Simulation summary

orthorhombic ZrTa2Si6 (C222, #21) was studied in PET-OMat-S (machine-learned potential) (remark: without LO-TO splitting), where its highest zone-center phonon equals 383 cm⁻¹.

Within PET-OMat-S (machine-learned potential), hexagonal LiCd2 (P6/mmm, #191) (on the lattice of LiAg2) (remark: without LO-TO splitting) is found to have a highest zone-center phonon of 262 cm⁻¹.